Simulation summary

At the PET-MAD-S 1.6 (machine-learned potential) level, VSiC2 (R3m, #160) shows a mean atomic volume of 10.9 Å3/atom.

According to PET-MAD-S 1.6 (machine-learned potential), Pd3Pt6ScY2 (C2/m, #12) ((010) biaxial strain, ε = +0.75%) has a lowest zone-center optical phonon frequency (negative if imaginary) of 62.99 cm⁻¹.

At the r2SCAN+SOC level, Ru5Ge (P2/m, #10) (+2% [010] uniaxial strain) shows a mean atomic volume of 13.9 Å3/atom.

According to rigid-ion Morse (force field), TiSiO4 (titanium orthosilicate) (Pnc2, #30) (remark: doubtful: it relaxed to a cell whose proportions differ from the given one's by over 8%; without LO-TO splitting) has a top zone-centre optical mode of 955 cm⁻¹.

At the rSCAN level, KRb3S2 (P-4m2, #115) shows a theoretical Eg of 2.25 eV.

At the SevenNet-0 (machine-learned potential) level, WCo2Si6 (C222, #21) (remark: without LO-TO splitting) shows a top zone-centre optical mode of 444 cm⁻¹.

According to HSE06+D3(BJ), PN2Br5 (P1) has a formation energy of -0.39 eV atom⁻¹.

According to DFT-HSE06, SnPb4S4Se (R-3m, #166) has a theoretical smallest valence-to-conduction band gap at the same k-point of 0.580 eV.